First-principles data

Bi on Ta's site in amorphous Ta50C25N25 (mean over sites) was studied in r²SCAN (remark: not checked against measurements; a learned potential made the glass), where its substitution energy relative to bulk Bi and bulk Ta equals 4.82 eV.

Within rev-vdW-DF2, Sc in place of one Al atom 2.9 Å below the Al-terminated NiAl(100) surface (remark: this method missed its lab check on pure metals; the clean slab may be magnetic) is found to have a reaction energy ΔE for host + Sc(s) → Sc-substituted host + Al(s) of 0.27 eV.

Within RPBE on rescaled rev-vdW-DF2 geometries, Ir in place of one Ru atom 4.4 Å below the Ru(10-11) surface (remark: the same calculation in rev-vdW-DF2 missed its lab check on pure metals) is found to have a reaction energy ΔE for host + Ir(s) → Ir-substituted host + Ru(s) of -0.23 eV.

Within r²SCAN, W-site Y in amorphous W4N (averaged over sites) (remark: not checked against measurements; a learned potential made the glass) is found to have a substitution energy relative to bulk Y and bulk W of 1.34 eV.

Within r²SCAN+rVV10 on rescaled rev-vdW-DF2 geometries, Nb_Si in tetragonal MoSi2(110) (Mo/Si termination, site depth 2.3 Å) (remark: the same calculation in rev-vdW-DF2 missed its lab check on pure metals) is found to have a reaction energy ΔE for host + Nb(s) → Nb-substituted host + Si(s) of 1.93 eV and an impurity segregation energy, E(this site) − E(same site type 4.5 Å deep) of -0.47 eV.

substitutional Pd on a top-layer N site of the TiN(100) surface (palladium relaxes away from the ideal site) was studied in rev-vdW-DF2 (remark: this method missed its lab check on pure metals), where its energy to substitute Pd for N, with Pd from Pd(s) and N released as gaseous NH3 minus 3/2 H2 equals 1.79 eV and its impurity segregation energy, E(this site) − E(same site type 4.3 Å deep) equals -4.47 eV.

H in place of one Nb atom 2.2 Å below the Nb(110) surface (H sits at the side of the vacancy, whose formation is included) was studied in RPBE on rescaled rev-vdW-DF2 geometries (remark: the same calculation in rev-vdW-DF2 missed its lab check on pure metals; metastable, as a structure with a displaced host atom lies over 1 eV lower), where its substitution energy of H for Nb, H from gaseous ½ H2, Nb returned to solid Nb equals 2.21 eV and its impurity segregation energy, E(this site) − E(same site type 4.6 Å deep) equals 0.16 eV.

Within r²SCAN+rVV10 on rescaled rev-vdW-DF2 geometries, one zirconium atom incorporated on the cobalt sublattice of CoSi at 3.0 Å below the Co/Si-terminated (100) face (remark: the same calculation in rev-vdW-DF2 missed its lab check on pure metals; the slab may have a lower magnetic state; the clean slab may be magnetic) is found to have a substitution energy ΔE_sub (Zr source: solid Zr, Co sink: bulk ferromagnetic Co) of 1.80 eV.